DFT-HSE06 run on wurtz-stannite AgCd2GaS4 finished: κ_ph at 300 K along the most thermally conductive direction, from the BTE at the HSE06 level = 2.74 W/m·K
DFT-HSE06 run on Cu2CdO4 (I4_1/a) finished: κ_ph at 300 K along the most thermally conductive direction, from the BTE at the HSE06 level = 8.95 W/m·K
DFT-HSE06 run on chalcopyrite ZnSnP2 (I-42d) finished: κ_ph at 300 K along the most thermally conductive direction, from the BTE at the HSE06 level = 39.16 W/m·K
DFT-HSE06 run on double perovskite Ba2ScNbO6 (Fm-3m) finished: κ_ph at 300 K along the most thermally conductive direction, from the BTE at the HSE06 level = 6.60 W/m·K